Calculated properties

formula  system  theory  result
the second transition state in the aqueous cleavage of the Si-O bond of SiF3-OSiH3 (a cluster model of SiO2) by water  1 further explicit water, in pure water, associative path; at this point: 2 H transfers  B3LYP-D4/C-PCM  Si-O bond distance (bond to the leaving group) 1.731 Å; unsigned wavenumber of the imaginary mode 129 cm⁻¹
the first intermediate in the aqueous cleavage of the Si-O bond of Si(CH3)(OH)2-OSiH3 (a cluster model of a low-k organosilicate) by HF  4 further explicit waters, etchant at 1 mol/L, associative path; at this point: adduct  B3LYP-D4/C-PCM  Si-O bond distance (bond to the leaving group) 1.765 Å; Si–F distance to the incoming group 1.828 Å; angle between the newly bound group and the leaving group at the reaction center 174 deg
first transition state for Si–O bond cleavage in Si(OH)2F-OSiH3 (SiO2 cluster model) by H3PO4 in water  no further explicit waters, etchant at 1 mol/L, associative path; at this point: Si-O forms  B3LYP-D4/C-PCM  Si-O bond distance (bond to the leaving group) 1.622 Å; unsigned wavenumber of the imaginary mode 122 cm⁻¹; d(Si–O) of the forming bond 2.222 Å; entering group–reaction centre–leaving group angle 83 deg
the second transition state in the aqueous cleavage of the Si-O bond of Si(CH3)2(OH)-OSiH3 (a cluster model of a low-k organosilicate) by F⁻ with NH4⁺  3 further explicit waters, etchant at 1 mol/L, its parts already together, associative path; at this point: Si-O breaks  B3LYP-D4/C-PCM  Si-O bond distance (bond to the leaving group) 2.268 Å; unsigned wavenumber of the imaginary mode 122 cm⁻¹
transition state in the aqueous cleavage of the Si-O bond of Si(C(CH3)3)(CH3)2-OSiH3 (a cluster model of a silylated oxide or low-k film) by H3PO4  3 further explicit waters, etchant at 1 mol/L, direct path with no adduct; at this point: Si-O forms, Si-O breaks and 3 H transfers  B3LYP-D4/C-PCM  Si-O bond distance (bond to the leaving group) 1.866 Å; unsigned wavenumber of the imaginary mode 113 cm⁻¹; d(Si–O) of the forming bond 2.436 Å; entering group–reaction centre–leaving group angle 173 deg
the third transition state in the aqueous cleavage of the Si-O bond of Si(OH)3-OSi(CH3)3 (a cluster model of a silylated oxide or low-k film) by water (helped by H3PO4)  3 further explicit waters, etchant at 1 mol/L, associative path; at this point: Si-O breaks  B3LYP-D4/C-PCM  Si-O bond distance (bond to the leaving group) 2.316 Å; unsigned wavenumber of the imaginary mode 145 cm⁻¹
third transition state (TS3) in the mechanism by which HF breaks the Si–O bond of SiF3-OSiH3 (a cluster representing SiO2) in water  6 further explicit waters, etchant at 1 mol/L, associative path; at this point: H transfer  B3LYP-D4/C-PCM  Si-O bond distance (bond to the leaving group) 1.836 Å; unsigned wavenumber of the imaginary mode 497 cm⁻¹
the second transition state in the aqueous cleavage of the Si-O bond of Si(OH)2-O in the ring Si(OH)2O(SiH2O) (a cluster model of strained SiO2) by HF2⁻ with NH4⁺  3 further explicit waters, etchant at 1 mol/L, its parts already together, associative path; at this point: Si-O breaks and H transfer  B3LYP-D4/C-PCM  Si-O bond distance (bond to the leaving group) 2.121 Å; unsigned wavenumber of the imaginary mode 243 cm⁻¹
intermediate, acid hydrolysis of Si-O in SiH2(GeH3)-OH by H3O⁺ (aq), SiGe cluster model  3 further explicit waters, etchant at 1 mol/L, associative path; at this point: adduct  B3LYP-D4/C-PCM  Si-O bond distance (bond to the leaving group) 1.796 Å
transition state in the aqueous cleavage of the Si-O bond of Si(CH3)3-OH (a cluster model of a low-k organosilicate) by acid hydrolysis with H3O⁺  3 further explicit waters, etchant at 1 mol/L, direct path with no adduct; at this point: Si-O forms and Si-O breaks  B3LYP-D4/C-PCM  Si-O bond distance (bond to the leaving group) 1.834 Å; unsigned wavenumber of the imaginary mode 72 cm⁻¹; d(Si–O) of the forming bond 2.736 Å; entering group–reaction centre–leaving group angle 176 deg
second transition state in the aqueous cleavage of the Si-O bond of Si(OH)3-OB(OH)2 (a cluster model of borosilicate glass) by HF2⁻ with NH4⁺  3 further explicit waters, etchant at 1 mol/L, its parts already together, associative path; at this point: 2 H transfers  B3LYP-D4/C-PCM  Si-O bond distance (bond to the leaving group) 1.859 Å; unsigned wavenumber of the imaginary mode 625 cm⁻¹
the third transition state in the aqueous cleavage of the Si-O bond of Si(OSi(OH)3)F2-OSi(OH)3 (a cluster model of SiO2) by HF2⁻  3 further explicit waters, etchant at 1 mol/L, associative path; at this point: H transfer  B3LYP-D4/C-PCM  Si-O bond distance (bond to the leaving group) 1.872 Å; unsigned wavenumber of the imaginary mode 584 cm⁻¹
intermediate of the gas-phase reaction Si(OCH3)3(CH2CH2CH3) + cyclo[NHSiH2NHSiH2] → Si(OCH3)2(CH2CH2CH3)(NHSiH2NHSiH2OCH3)  singlet, with both the old and the new bonds; second reactant: a molecular model of a silazane ring of two Si; surface modeled: silicon nitride  ωB97X-D3(BJ)  Si–O separation for the bond created by the reaction 1.79 Å; Mayer bond order of the Si–O bond formed in the reaction 0.70
the first transition state in the aqueous cleavage of the Si-O bond of Si(CH3)3-OH (a cluster model of a low-k organosilicate) by OH⁻  3 further explicit waters, etchant at 1 mol/L, associative path; at this point: Si-O forms  B3LYP-D4/C-PCM  Si-O bond distance (bond to the leaving group) 1.762 Å; unsigned wavenumber of the imaginary mode 116 cm⁻¹; d(Si–O) of the forming bond 2.339 Å; entering group–reaction centre–leaving group angle 175 deg
first intermediate in the aqueous cleavage of the Si-O bond of Si(OSiH3)2(OH)-OH (a cluster model of SiO2) by two HF  3 further explicit waters, etchant at 1 mol/L, its parts already together, associative path; at this point: adduct  B3LYP-D4/C-PCM  Si-O bond distance (bond to the leaving group) 1.684 Å; Si–F distance to the incoming group 1.740 Å; angle between the newly bound group and the leaving group at the reaction center 90 deg